DFT results

r2SCAN meta-GGA gives As14 I2 Mo1 O2 Rb10 S2 (#1) a net magnetic moment μ of 0.0 μ_B/atom. PBEsol+DMFT at 600 K with a fixed double counting, paramagnetic gives Ti5VCrSb (Pmm2) (double counting: fixed, bands: pbesol, kelvin: 600) a gap in the paramagnetic DMFT spectral function of 0.0 eV, a m*/m<sub>band</sub> (DMFT) of 1.65, a Sommerfeld parameter γ per f.u. in dynamical mean-field theory (DMFT) of 59.0 mJ/(mol K²), a DMFT persistent local moment of 1.68 μB and a DMFT instantaneous local magnetic moment of 2.71 μB. r2SCAN meta-GGA predicts that Al2 Ni2 Sc1 Si1 (#156) has a calculated energy gap of 0.0 eV. r2SCAN meta-GGA gives Ge1 N1 (#61) a volume per atom of 14 Å³ per atom. r²SCAN+rVV10 gives Ga2 Pt2 Te5 (#156) a heat of formation of -0.4 eV atom⁻¹. r²SCAN+rVV10 predicts that Ag2 Cu1 O4 P1 (#2) has a largest local moment of 0.68 μB, a μ<sub>0M</sub> of 0.00 T, a magnitude of the spin polarization at the Fermi level of 0.00 % and a lowest energy among non-FM spin configurations, referenced to FM of -4 meV per magnetic atom. r2SCAN meta-GGA predicts that CuHfVO5 (P-1) has a calculated density of 7.49 g/cc, a ΔE vs. competing phases of 63 meV/atom, a cohesive energy of the solid of 6.21 eV atom⁻¹ and a N(E<sub>F</sub>) of 0.09 per eV per atom. r2SCAN meta-GGA gives V4Pd3Cu (C222) (remark: the magnetic order is undecided) a net magnetic moment μ of 0.8 μ_B/atom. r2SCAN meta-GGA gives Si1 U3 (#139) a calculated density of 16.19 g/cc, a ΔE vs. competing phases of 3 meV/atom, a cohesive energy of the solid of 5.52 eV atom⁻¹ and a N(E<sub>F</sub>) of 1.52 per eV per atom. Measurements on Si1 U3 (ε, body-centred tetragonal, I4/mcm) find a density of 15.58 g/cm³ (theoretical density). HSE06 hybrid DFT predicts that ordered Ba<sub>0.5</sub>Sr<sub>0.5</sub>ZrO<sub>3</sub> (#44) has a calculated energy gap of 5.0 eV. r²SCAN+U gives LaNi2NO5 (P1) a largest local moment of 1.66 μB, a μ<sub>0M</sub> of 0.00 T and a lowest energy among non-FM spin configurations, referenced to FM of -103 meV per magnetic atom. r²SCAN+rVV10 gives Au1 Mg1 S4 Sc1 Si1 (#58) a net magnetic moment μ of 0.0 μ_B/atom.